Simulation summary

1. Y5Rh2Sn (space group I4/mcm): r²SCAN calculated band gap 0.00 eV
2. MnSeS (space group R3m, no. 160): HSE06 calculated band gap 0.39 eV
3. Fr2CuAmCl6 (space group Fm-3m): HSE06 calculated band gap 1.22 eV
4. WBe3N4 (space group Pmn2_1, no. 31): HSE06 calculated band gap 4.11 eV
5. Ta8VC4S8 (space group R-3m): HSE06 calculated band gap 0.00 eV
6. Ca3HgBr8 (space group R-3m): r2SCAN+rVV10 calculated band gap 2.12 eV
7. ZnNd2BaS5 (space group I4/mcm, no. 140): HSE06 (remark: 4f levels left out) calculated band gap 2.07 eV
8. C12H14ClN5O2S (space group P-1): HSE06 calculated band gap 4.47 eV
9. RhZr2Ge2 (space group C2/m, no. 12): r²SCAN calculated band gap 0.00 eV
10. NaCu2CmF8 (space group I422): HSE06 calculated band gap 4.59 eV
11. TiGa2Ba3O8 (space group P-3m1, no. 164): HSE06 calculated band gap 4.29 eV
12. CaMn2O10P2 (space group Fddd, no. 70): HSE06 calculated band gap 1.43 eV
13. Ga2S3 (space group P6122): r²SCAN calculated band gap 2.41 eV; vs experiment: Ga2S3 (α): optical gap = 3.42 eV (77 K)
14. C11H9AgClN3S (space group P-1): HSE06 calculated band gap 3.87 eV
15. Sn2Ga2Sr (space group I4/mmm, no. 139): HSE06 calculated band gap 0.00 eV
16. NbTlNaCl6 (space group P-31c, no. 163): HSE06 calculated band gap 1.35 eV